With hybrid DFT (HSE06), we obtain for a nearest-neighbor Si_i–Bi_Si pair in c-silicon (N↑ − N↓ equivalent to 0 μB at q = +3 and 1 μB at q = +2) (remark: one charge is never the lowest (negative U); the pair isn't bound at some charges; such values missed their lab check) an E_rel (q = +3, from the q = +2 geometry) of 0.32 eV, a dimensionless Huang–Rhys coupling constant S for the defect relaxing in charge state +3 from its charge +2 geometry of 17, an effective vibrational energy ħΩ of the charge +3 state along the +3/+2 configuration coordinate of 19 meV, an E_rel (q = +2, from the q = +3 geometry) of 0.17 eV, a dimensionless Huang–Rhys coupling constant S for the defect relaxing in charge state +2 from its charge +3 geometry of 9.2 and an effective vibrational energy ħΩ of the charge +2 state along the +3/+2 configuration coordinate of 19 meV.
Calculations on a nearest-neighbor H_i–Si_Al pair in corundum (alumina) (N↑ − N↓ equivalent to 0 μB at q = 0 and 1 μB at q = -1) with DD-r2SCAN (remark: such values missed their lab check) yield an E_rel (q = 0, from the q = -1 geometry) of 1.90 eV, a dimensionless Huang–Rhys coupling constant S for the defect relaxing in charge state 0 from its charge -1 geometry of 24, an effective vibrational energy ħΩ of the charge 0 state along the 0/-1 configuration coordinate of 73 meV, an E_rel (q = -1, from the q = 0 geometry) of 1.99 eV, a dimensionless Huang–Rhys coupling constant S for the defect relaxing in charge state -1 from its charge 0 geometry of 26 and an effective vibrational energy ħΩ of the charge -1 state along the 0/-1 configuration coordinate of 73 meV.
Calculations on a nearest-neighbor N_O–N_O pair in monoclinic hafnium oxide (P2_1/c, monoclinic) (O sites with 3 Hf ligands, mean bond length 2.08 Å, and 3 Hf ligands, mean bond length 2.08 Å, net spin moment 1 μB when the charge is +3 and 2 μB when it is +2, metastable geometry at charge +3) with DFT (r2SCAN) (remark: it has rearranged away from the named sites; the spin is unsure; such values missed their lab check) yield an E_rel (q = +3, from the q = +2 geometry) of 1.13 eV, a dimensionless Huang–Rhys coupling constant S for the defect relaxing in charge state +3 from its charge +2 geometry of 29, an effective vibrational energy ħΩ of the charge +3 state along the +3/+2 configuration coordinate of 33 meV, an E_rel (q = +2, from the q = +3 geometry) of 1.24 eV, a dimensionless Huang–Rhys coupling constant S for the defect relaxing in charge state +2 from its charge +3 geometry of 32 and an effective vibrational energy ħΩ of the charge +2 state along the +3/+2 configuration coordinate of 34 meV.
Calculations on Fe on Si's site in 3C-SiC (F-43m) (net spin 4 μB at charge 0 and 5 μB at charge -1) with DFT (r2SCAN) (remark: such values missed their lab check) yield an E_rel (q = 0, from the q = -1 geometry) of 0.26 eV, a dimensionless Huang–Rhys coupling constant S for the defect relaxing in charge state 0 from its charge -1 geometry of 4.0, an effective vibrational energy ħΩ of the charge 0 state along the 0/-1 configuration coordinate of 55 meV, an E_rel (q = -1, from the q = 0 geometry) of 0.30 eV, a dimensionless Huang–Rhys coupling constant S for the defect relaxing in charge state -1 from its charge 0 geometry of 4.3 and an effective vibrational energy ħΩ of the charge -1 state along the 0/-1 configuration coordinate of 60 meV.
Calculations on Fe on Ga's site next to interstitial F in wurtzite GaN (P63mc) (net spin 4 μB at charge 0 and 5 μB at charge -1) with DD-r2SCAN (remark: the same atoms are lower as another defect; such values missed their lab check) yield an E_rel (q = 0, from the q = -1 geometry) of 0.56 eV, a dimensionless Huang–Rhys coupling constant S for the defect relaxing in charge state 0 from its charge -1 geometry of 9.6, an effective vibrational energy ħΩ of the charge 0 state along the 0/-1 configuration coordinate of 52 meV, an E_rel (q = -1, from the q = 0 geometry) of 0.67 eV, a dimensionless Huang–Rhys coupling constant S for the defect relaxing in charge state -1 from its charge 0 geometry of 12 and an effective vibrational energy ħΩ of the charge -1 state along the 0/-1 configuration coordinate of 52 meV.
With DFT (r2SCAN), we obtain for a nearest-neighbor H_i–H_i pair in beta-silicon nitride (N↑ − N↓ equivalent to 0 μB at q = +2 and 1 μB at q = +1) (remark: one charge is never the lowest (negative U); the pair isn't bound at some charges; from an extrapolated curve; such values missed their lab check) an E_rel (q = +1, from the q = +2 geometry) of 2.15 eV.
With DD-r2SCAN, we obtain for Tc_C in carbon (C) (Fd-3m, cubic) (N↑ − N↓ equivalent to 1 μB at q = 0 and 0 μB at q = -1) (remark: such values missed their lab check) an E_rel (q = 0, from the q = -1 geometry) of 0.03 eV, a dimensionless Huang–Rhys coupling constant S for the defect relaxing in charge state 0 from its charge -1 geometry of 0.35, an effective vibrational energy ħΩ of the charge 0 state along the 0/-1 configuration coordinate of 91 meV, an E_rel (q = -1, from the q = 0 geometry) of 0.03 eV, a dimensionless Huang–Rhys coupling constant S for the defect relaxing in charge state -1 from its charge 0 geometry of 0.35 and an effective vibrational energy ħΩ of the charge -1 state along the 0/-1 configuration coordinate of 94 meV.
With DD-r2SCAN, we obtain for Co on Ti's site in anatase TiO2 (I41/amd) (net spin 4 μB at charge -1 and 3 μB at charge -2) (remark: such values missed their lab check) an E_rel (q = -1, from the q = -2 geometry) of 0.87 eV, a dimensionless Huang–Rhys coupling constant S for the defect relaxing in charge state -1 from its charge -2 geometry of 14, an effective vibrational energy ħΩ of the charge -1 state along the -1/-2 configuration coordinate of 55 meV, an E_rel (q = -2, from the q = -1 geometry) of 0.84 eV, a dimensionless Huang–Rhys coupling constant S for the defect relaxing in charge state -2 from its charge -1 geometry of 14 and an effective vibrational energy ħΩ of the charge -2 state along the -1/-2 configuration coordinate of 51 meV.
Calculations on a vacancy of O next to interstitial H in α-quartz SiO2 (P3221) (net spin 0 μB at charge +1 and 1 μB at charge 0) with DD-r2SCAN (remark: one charge is never the lowest (negative U); from an extrapolated curve; such values missed their lab check) yield an E_rel (q = 0, from the q = +1 geometry) of 4.23 eV.
Calculations on Ti_Hf in HZO (HfZrO4) (Pc, monoclinic) (N↑ − N↓ equivalent to 1 μB at q = +1 and 0 μB at q = 0) with DD-r2SCAN (remark: the same atoms are lower as another defect; from an extrapolated curve; such values missed their lab check) yield an E_rel (q = +1, from the q = 0 geometry) of 1.21 eV and a dimensionless Huang–Rhys coupling constant S for the defect relaxing in charge state +1 from its charge 0 geometry of 35.
With HISS, we obtain for a nearest-neighbor V_Ge–B_Ge pair in diamond-cubic germanium (Fd-3m, cubic) (N↑ − N↓ equivalent to 1 μB at q = 0 and 0 μB at q = -1) (remark: the spin is unsure; a lower electronic state was found; the pair isn't bound at some charges; such values missed their lab check) an E_rel (q = 0, from the q = -1 geometry) of 0.20 eV, a dimensionless Huang–Rhys coupling constant S for the defect relaxing in charge state 0 from its charge -1 geometry of 17, an effective vibrational energy ħΩ of the charge 0 state along the 0/-1 configuration coordinate of 12 meV, an E_rel (q = -1, from the q = 0 geometry) of 0.22 eV, a dimensionless Huang–Rhys coupling constant S for the defect relaxing in charge state -1 from its charge 0 geometry of 17 and an effective vibrational energy ħΩ of the charge -1 state along the 0/-1 configuration coordinate of 13 meV.
With HISS, we obtain for a nearest-neighbor V_In–Si_Ga pair in IGZO (InGaZnO4) (P2/m, monoclinic) (cation-ordered, 6-fold O-coordinated In site at a mean 2.19 Å, total moment 1 μB (charge +1) and 2 μB (charge 0), metastable at charges +1 and 0) (remark: the same atoms are lower as another defect; may be a broken-symmetry spin state; one charge is never the lowest (negative U); from an extrapolated curve; such values missed their lab check) an E_rel (q = +1, from the q = 0 geometry) of 0.96 eV and a dimensionless Huang–Rhys coupling constant S for the defect relaxing in charge state +1 from its charge 0 geometry of 36.